Relaxed structures from a DFT study of the gas-phase ligand exchange TaH2I3 + AlH3 → TaH3I2 + AlH2I

They can include metastable forms and fragments. Learned potentials proposed many of the starting structures.

A free molecule (2 H, 3 I and 1 Ta atoms, singlet), relaxed in ωB97X-D3(BJ):
6
pbc="F F F"
Ta 0.035 -0.004 0.06
H -0.06 1.478 -0.836
H -0.724 -1.467 -0.485
I 1.79 -0.604 -1.764
I -2.395 0.638 0.731
I 1.353 -0.041 2.293

A free molecule (3 H, 2 I and 1 Ta atoms, singlet), relaxed in ωB97X-D3(BJ):
6
pbc="F F F"
Ta -0.007 -0.139 -0.045
H -0.279 0.148 1.649
H 0.338 1.061 -1.258
H 0.084 1.498 0.488
I -2.307 -1.035 -0.814
I 2.17 -1.533 -0.02

The products' complex (1 Al, 5 H, 3 I and 1 Ta atoms, singlet), relaxed in ωB97X-D3(BJ):
10
pbc="F F F"
Ta -0.865 -0.633 0.593
H 0.894 -0.013 0.731
H 0.234 -1.662 -0.273
I 2.798 0.061 -2.039
I -3.143 -1.13 -0.535
I -0.512 -1.349 3.057
Al 0.974 0.979 -0.653
H 0.912 2.541 -0.515
H -0.869 1.112 0.703
H -0.423 0.096 -1.071

The reactants' complex (1 Al, 5 H, 3 I and 1 Ta atoms, singlet), relaxed in ωB97X-D3(BJ):
10
pbc="F F F"
Ta 0.753 0.634 0.514
H 0.633 1.829 -0.727
H -0.097 -0.993 0.747
I 2.403 -0.859 -0.869
I -1.381 1.496 1.767
I 2.539 1.848 1.995
Al -1.148 -1.124 -0.643
H -2.659 -0.988 -0.211
H -0.633 -2.245 -1.627
H -0.411 0.402 -0.946
